Formula, Symmetry, System, Theory, Remark, Result
Pt-Al compound Pt2Al3, P-3m1, -, r2SCAN, not checked against measurements, "area-normalised bulk conductance in the ballistic limit ([11-20] direction, 300 K) 0.484 ×10¹⁵ S/m²"
Al3Hf, I4/mmm, D022 structure, RPBE on rescaled r2SCAN geometries, not checked against measurements, "area-normalised bulk conductance in the ballistic limit ([1-10] direction, 300 K) 0.454 ×10¹⁵ S/m²"
rhenium (Re), P6_3/mmc, -, PBEsol + non-self-consistent spin-orbit coupling on rescaled r2SCAN geometries, not checked against measurements, "area-normalised bulk conductance in the ballistic limit ([1-210] direction, 300 K) 0.973 ×10¹⁵ S/m²"
diplatinum silicide (Pt2Si), I4/mmm, -, PBEsol + non-self-consistent spin-orbit coupling on rescaled r2SCAN geometries, not checked against measurements, "area-normalised bulk conductance in the ballistic limit ([11-1] direction, 300 K) 0.757 ×10¹⁵ S/m²"
ditungsten nitride (W2N), I4_1/amd, -, PBEsol + non-self-consistent spin-orbit coupling on rescaled r2SCAN geometries, not checked against measurements, "area-normalised bulk conductance in the ballistic limit ([010] direction, 300 K) 0.890 ×10¹⁵ S/m²"
ditantalum nitride (Ta2N), P-3m1, -, RPBE on rescaled r2SCAN geometries, not checked against measurements, "area-normalised bulk conductance in the ballistic limit ([11-2-3] direction, 300 K) 0.838 ×10¹⁵ S/m²"
Al-Sc compound Al2Sc, Fd-3m, -, RPBE on rescaled r2SCAN geometries, not checked against measurements, "area-normalised bulk conductance in the ballistic limit ([1-10] direction, 300 K) 0.533 ×10¹⁵ S/m²"